Simulation summary

r²SCAN+rVV10 run on SiO2(101) (α-cristobalite, single SiOH: 4.9 nm⁻²), Bi atom (in C6H18BiClSbSi2; bonded to Cl and Sb, and to O of the surface) of the adsorbed product of the step O-BiCl2* + Sb(SiMe3)3 → O-BiCl(Sb(SiMe3)2)* + SiMe3Cl (earlier: BiCl3 binds at O-H and loses Cl as HCl), surface coverage 0.61 nm⁻² (remark: the product may have lower forms) finished: bond length Bi-Cl = 2.56 Å, bond length Bi-Sb = 2.92 Å, bond length Bi-O (to the surface) = 2.07 Å, height above the adsorbate-free surface's top heavy atom = 1.2 Å